DFT results

(1 1 1)-oriented IrNi6Sb surface (Fm-3m); r2SCAN (remark: on the Ni3Ir side of (111), next to Ir); r2SCAN activation energy for CH4 dissociation from the gas phase 0.58 eV; TS energy for CH4 bond scission calculated with the r2SCAN meta-GGA 0.58 eV
(2 1 1)-oriented Al7Ti surface (Fm-3m); r2SCAN; surface energy per unit area 1.11 J/m2
Sn2GeO6 (P321); r2SCAN+rVV10; net spin moment 0.00 Bohr magnetons per atom
Pd4Fe4B (I4/mmm); r2SCAN; volume per atom 13.3 Å^3/atom
Pt2Te3 (R-3m); rev-vdW-DF2; net spin moment 0.00 Bohr magnetons per atom
Gd16NbSi7O40 (P1); r2SCAN; bulk modulus 137 GPa
Lu2CuAl (P4/mmm); PBEsol; modulus of rigidity 45 GPa; Young's modulus E 114 GPa
YAgBi22Al8O48 (Pm); r2SCANh; volume per atom 14.9 Å^3/atom
Zn3Ir2Ni8Sr6NaSi2 (P21/m); r2SCAN+rVV10; formation energy per atom -0.27 eV atom⁻¹
Sc3RbO5 (Pnma); r2SCAN; volume per atom 14.0 Å^3/atom
(1 2 0)-oriented Al2OsFeTa2 surface (P21/m); r2SCAN; surface energy per unit area 2.72 J/m2
(1 1 2)-oriented AlGa2Hf surface (I4/mmm); r2SCAN; surface energy per unit area 1.38 J/m2
(3 1 1)-oriented C54 titanium digermanide surface (Fddd), slab: large; RPBE; RPBE ΔE_ads(*H) 0.05 eV; RPBE ΔE_ads(*N) -0.59 eV; ΔE_H* − ΔE_N* (RPBE) 0.64 eV
(1 0 0)-oriented CdHgF4 surface (P4/mmm); r2SCAN+rVV10; surface energy per unit area 0.69 J/m2
(0001)-oriented Au3Cs4 surface (R-3m); r2SCAN+rVV10; surface energy per unit area 0.12 J/m2
Ca2ZnN2 (I4/mmm), (001) surface; r2SCAN (remark: on (001), N next to Ca, H to N); E_ads(dissociated NH3, adjacent fragments, r2SCAN) -0.91 eV